Crystal & Symmetry & Functional & Hill-averaged shear modulus GH [GPa] & Young's modulus (Voigt–Reuss–Hill average) [GPa] & C11 [GPa] & C12 [GPa] & C44 [GPa] & Polycrystalline Poisson's ratio ν (Hill average) \\
\hline
CuNi5Se8 & F-43m & MACE-MPA-0 (machine-learned potential) & 30.71 & 82.40 & 124.1 & 68.06 & 32.64 & 0.342 \\